Computed values

rhombohedral BaMgPd2 in R-3m | DFT (r2SCAN) | crystal density 6.175 g cm⁻³ | mean nearest-neighbor separation 2.830 Å | unit-cell parameter a 4.591 Å | c-axis lattice parameter 16.55 Å | avg. NN distance at the Pd site (10 neighbors) 3.026 Å
orthorhombic Ru2CuAl3 in Cmmm | DFT (r2SCAN) | crystal density 7.319 g cm⁻³ | mean nearest-neighbor separation 2.537 Å | unit-cell parameter a 4.126 Å | b lattice parameter 12.50 Å | c-axis lattice parameter 3.050 Å | avg. NN distance at the Cu site (14 neighbors) 2.744 Å
rhombohedral YGa3N4 in R3m | DFT (r2SCAN) | crystal density 5.683 g cm⁻³ | mean nearest-neighbor separation 1.979 Å | unit-cell parameter a 3.299 Å | c-axis lattice parameter 32.94 Å | avg. NN distance at the Y site (4 neighbors) 2.185 Å
Tl4O4Cl2IBr in Fmm2 | r2SCAN+D3(BJ) | crystal density 6.983 g cm⁻³ | mean nearest-neighbor separation 2.384 Å | unit-cell parameter a 7.561 Å | b lattice parameter 8.348 Å | c-axis lattice parameter 17.47 Å | mean Br–neighbor distance (2 nearest neighbors) 2.748 Å
rhombohedral ZnHgO2 in R-3m | DFT-PBEsol | crystal density 9.276 g cm⁻³ | unit-cell parameter a 3.199 Å | c-axis lattice parameter 18.06 Å | avg. NN distance at the Zn site (6 neighbors) 2.114 Å
Na2CuAsS4 in I-42m | hybrid DFT (HSE06) | crystal density 2.804 g cm⁻³ | mean nearest-neighbor separation 2.341 Å | unit-cell parameter a 5.387 Å | c-axis lattice parameter 12.76 Å | avg. NN distance at the As site (4 neighbors) 2.183 Å
orthorhombic BaO4IBr in Aea2 | DFT (r2SCAN) | crystal density 4.732 g cm⁻³ | mean nearest-neighbor separation 1.935 Å | unit-cell parameter a 6.263 Å | b lattice parameter 6.474 Å | c-axis lattice parameter 14.13 Å | mean Br–neighbor distance (2 nearest neighbors) 1.729 Å
body-centered cubic V, starting from the R-3m structure | DFT (r2SCAN) | crystal density 6.347 g cm⁻³ | mean nearest-neighbor separation 2.587 Å | unit-cell parameter a 2.987 Å | d_min(V–any atom) 2.587 Å [measured: density 6.09 g/cm³ (bcc, 293 K), a = 3.023 Å (bcc, 298 K, X-ray diffraction)]
rhombohedral NaAsS2 in R-3m | DFT-PBEsol | crystal density 3.410 g cm⁻³ | mean nearest-neighbor separation 2.643 Å | unit-cell parameter a 3.712 Å | c-axis lattice parameter 19.84 Å | avg. NN distance at the S site (6 neighbors) 2.713 Å [measured: NaAsS2 (monoclinic, P21/c): density 2.86 g/cm³ (directly measured density)]
monoclinic TiNb2N3 in Cm | DFT (r2SCAN) | crystal density 7.284 g cm⁻³ | mean nearest-neighbor separation 2.183 Å | unit-cell parameter a 7.584 Å | b lattice parameter 2.935 Å | c-axis lattice parameter 5.801 Å | lattice parameter β (conventional cell) 103.2 °
rhombohedral BeCd2ZnTe4 in R3m | DFT (r2SCAN) | crystal density 5.541 g cm⁻³ | mean nearest-neighbor separation 2.645 Å | unit-cell parameter a 4.387 Å | c-axis lattice parameter 43.68 Å | average distance from the Te site to its first coordination shell 2.689 Å
Ta2WMo in Fm-3m | DFT (r2SCAN) | crystal density 15.94 g cm⁻³ | mean nearest-neighbor separation 2.790 Å | unit-cell parameter a 6.442 Å | avg. NN distance at the Mo site (8 neighbors) 2.790 Å
tetragonal Mg3InN3 in P4/mmm | DFT (r2SCAN) | crystal density 4.365 g cm⁻³ | mean nearest-neighbor separation 2.074 Å | unit-cell parameter a 3.112 Å | c-axis lattice parameter 9.026 Å | avg. NN distance at the In site (2 neighbors) 2.030 Å
Ti2S2SeTe in P3m1 | rVV10 | crystal density 4.496 g cm⁻³ | mean nearest-neighbor separation 2.523 Å | unit-cell parameter a 3.563 Å | c-axis lattice parameter 12.31 Å | avg. NN distance at the Ti site (6 neighbors) 2.572 Å
tetragonal MgSc2SiN4 in I-42m | DFT (r2SCAN) | crystal density 3.274 g cm⁻³ | mean nearest-neighbor separation 1.898 Å | unit-cell parameter a 4.741 Å | c-axis lattice parameter 8.949 Å | avg. NN distance at the Sc site (4 neighbors) 2.086 Å
Ti4V2CN5 in P3m1 | DFT (r2SCAN) | crystal density 5.616 g cm⁻³ | mean nearest-neighbor separation 2.077 Å | unit-cell parameter a 2.886 Å | c-axis lattice parameter 15.39 Å | avg. NN distance at the Ti site (6 neighbors) 2.118 Å